{"compound": "SiO₂/4H-SiC(112̄0) interface with one nearby Si atom replaced by C", "system": "2.3 Å into the 4H-SiC from interface 1, at a site bonded to 4 C", "method": "DFT-HSE06", "remark": "one site in one model; one charge is only metastable; this method missed its lab check; includes rebonding", "optical transition level for charge +1 → 0 above EV of 4H-SiC [eV]": 1.35, "relaxation energy after the vertical transition from charge +1 to 0 [eV]": 1.69, "mass-weighted displacement ΔQ between charge states +1 and 0 [amu^½ Å]": 3.0}